First-principles data

When the band of the O-H stretch of OH bonded to two Al (the higher in wavenumber of 2 such; 3 modes per cell) at the reacting site before the step O-H* + SiCl4 → O-SiCl3* + HCl on hydroxyl-terminated α-Al2O3(0001) (15.3 μ-OH/nm²) (cell covering 1.4 square nanometres) is calculated with rev-vdW-DF2 (remark: not checked against measurements), the integrated IR absorption intensity per cell, polarised along the surface normal is 30 km/mol. When the band of the antisymmetric deformation of CH3 bonded to Si (6 modes per cell) at the reacting site after the step O-H* + SiMe3(NMe2) → O-SiMe3* + HNMe2 on dehydrated amorphous SiO2 with strained, exposed Si and a free OH density of 1.4 nm⁻² (cell covering 1.5 square nanometres) is calculated with r2SCAN+rVV10 (remark: not checked against measurements; one small patch, and a learned potential made the glass; the product may have lower forms), the integrated IR absorption intensity per cell, polarised along the surface normal is 5.6 km/mol.